InBi2Sb3S9, isolated sheet by PBE+D3(BJ) (remark: doubtful) => electron affinity 4.80 eV
GaNaI4, isolated sheet by PBEsol => electron affinity 4.98 eV
GaIn3S4, isolated sheet, at the lattice parameters of In3GaSe4 by PBE => electron affinity 5.12 eV
SnS2, isolated sheet, uniaxial strain of +4% parallel to the shortest primitive vector by PBEsol => electron affinity 5.50 eV
SnHfS2Se2, isolated sheet by r2SCAN => electron affinity 6.17 eV
Bi2Te2S, sheet, +4% biaxial strain in its plane by PBE+D4 => electron affinity 5.02 eV
NiBrI, isolated sheet by LAK (remark: doubtful) => electron affinity 4.11 eV
InSe, isolated sheet, biaxially strained in plane by +3% by HSE06@PBE => electron affinity 3.48 eV
BiAs3Se2Te4, sheet, on the lattice of BiSb3Se2Te4 by PBE (remark: doubtful) => electron affinity 4.97 eV
PtO2, isolated sheet, biaxially strained in plane by +0.8% by HSE06@PBE => electron affinity 4.85 eV
WMoO6, sheet by LDA (remark: doubtful) => electron affinity 7.40 eV
SnMgO2, sheet, -1.5% uniaxial strain along a shortest lattice vector by r2SCAN (remark: doubtful) => electron affinity 0.87 eV